First-principles data

We ran DFT (PBE) on scandium indium gallium nitride (ScInGaN$_3$) [C2/c, No. 15] and found that its formation energy is -0.44 eV/atom. When yttrium scandium indium nitride (Y$_2$Sc$_2$InN$_5$) [P1, No. 1] (P1 order with 63% unlike pairs) is calculated with DFT (PBEsol), the formation energy is -1.51 eV/atom. We ran PBE+U on LiYMnO4 [Pnma] and found that its formation energy is -2.59 eV/atom. When CN$_4$Ta$_4$W [P3m1, No. 156] is calculated with DFT (PBEsol), the formation energy is -0.96 eV/atom. We ran DFT-LDA on C$_5$Si$_4$Ti [R3m, No. 160] and found that its formation energy is -0.18 eV/atom. We ran WC on barium zirconium titanium oxide (Ba$_2$ZrTiO$_6$) [Fm$\bar{3}$m, No. 225] and found that its formation energy is -3.46 eV/atom. When BGa$_3$N$_8$Y$_4$ [Pm, No. 6] is calculated with PET-OMat-S (machine-learned potential), the formation energy is -0.85 eV/atom. When hafnium titanium selenide (HfTiSe$_4$) [Cmmm, No. 65] is calculated with DFT (PBEsol), the formation energy is -1.07 eV/atom. We ran DFT-LDA on tungsten molybdenum vanadium telluride (WMo$_2$VTe$_8$) [Pm, No. 6] (remark: doubtful: it includes the strain energy of another functional's geometry) and found that its formation energy is -0.22 eV/atom. When Mo$_3$NbS$_5$Se$_3$ [P3m1, No. 156] is calculated with r2SCAN+D3(BJ), the formation energy is -0.97 eV/atom. When lithium cadmium fluoride (LiCdF$_3$) [Pm$\bar{3}$m, No. 221] is calculated with DFT (PBE), the formation energy is -2.26 eV/atom. We ran RPBE on PtCoNiSi6 [I4mm] (remark: doubtful: it includes the strain energy of another functional's geometry) and found that its formation energy is -0.36 eV/atom. We ran MACE-MPA-0 (machine-learned potential) on SnSiC2 [P3m1] and found that its formation energy is 0.37 eV/atom. We ran optB88-vdW on nickel niobium zirconium silicide (Ni$_4$NbZrSi$_4$) [Cmmm, No. 65] and found that its formation energy is -0.62 eV/atom. We ran WC on iridium platinum nickel silicide (Ir$_2$PtNiSi$_4$) [Pm, No. 6] (remark: doubtful: it includes the strain energy of another functional's geometry) and found that its formation energy is -0.71 eV/atom. We ran DFT (PBE) on ruthenium cobalt nickel germanide (RuCoNiGe$_6$) [P3m1, No. 156] and found that its formation energy is -0.11 eV/atom. When PbAlSiH [P3m1] is calculated with rVV10, the formation energy is 0.23 eV/atom. When potassium lead chloride (KPbCl$_3$) [Pm$\bar{3}$m, No. 221] is calculated with LAK, the formation energy is -1.73 eV/atom. When C$_2$N$_3$Nb$_2$W$_3$ [P$\bar{6}$m2, No. 187] is calculated with DFT (PBE), the formation energy is -0.47 eV/atom. We ran MACE-MPA-0+D3(BJ) (machine-learned potential) on SSeZr [P3m1, No. 156] and found that its formation energy is -1.50 eV/atom. When HfZr3O8 [Pmm2] is calculated with DFT (PBE) (remark: doubtful: it includes the strain energy of another functional's geometry), the formation energy is -3.41 eV/atom. When titanium molybdenum nitride (Ti$_3$MoN$_2$) [Pc, No. 7] is calculated with DFT (PBE), the formation energy is -1.09 eV/atom. In experiments on GeSb2Te4 (R-3m), the formation enthalpy is -79.14 kJ/mol (layered tetradymite-like, 298 K, silver-saturated, extrapolated from 455-505 K, EMF of galvanic cells). When GeSb$_2$Te$_4$ [R$\bar{3}$m, No. 166] is calculated with SevenNet-l3i5 (machine-learned potential), the formation energy is -0.02 eV/atom. We ran PET-MAD-S 1.6 (machine-learned potential) on In$_2$NP [P3m1, No. 156] and found that its formation energy is -0.07 eV/atom.